Calculated properties

Crystal  Space group  System  Functional  Remark  Result
IrSi  Pnma  P_i, a further low-energy defect structure, host Si dislodged to an off-lattice position by P taking its site, 6 Ir and 2 Si around the P atom, which lies 0.06 Å from the closest ideal Si site  r²SCAN  -  vibrational energy ħω of P in the fixed host (lowest of three modes) 36 meV; vibrational energy ħω of P in the fixed host (middle of three modes) 44 meV; vibrational energy ħω of P in the fixed host (highest of three modes) 46 meV
TaSi2  P6_222  P bound to the Si vacancy, 5 Ta and 7 Si around the phosphorus atom  r²SCAN  -  vibrational energy ħω of P in the fixed host (lowest of three modes) 33 meV; vibrational energy ħω of P in the fixed host (middle of three modes) 33 meV; vibrational energy ħω of P in the fixed host (highest of three modes) 43 meV
Ni3Al  Pm-3m  interstitial P diffusion, P replacing Ni by kick-out, maximum-energy transition state for long-range migration in all three dimensions, coordination of P: 5 Ni + 2 Al, host Ni shifted off lattice sites  r²SCAN  run without spin, though r2SCAN would give the crystal moments  vibrational energy ħω of P in the fixed host (lower of two modes across the path) 34 meV; vibrational energy ħω of P in the fixed host (higher of two modes across the path) 50 meV
ZrSi2  Cmcm  P migration by the interstitial mechanism, at rest P takes a site of Si and pushes that atom out, at the highest saddle for diffusion within the (010) plane, P next to 4 Si and 4 Zr, host Si displaced off the lattice sites  r²SCAN  -  vibrational energy ħω of P in the fixed host (lowest of three modes) 26 meV; vibrational energy ħω of P in the fixed host (middle of three modes) 27 meV; vibrational energy ħω of P in the fixed host (highest of three modes) 35 meV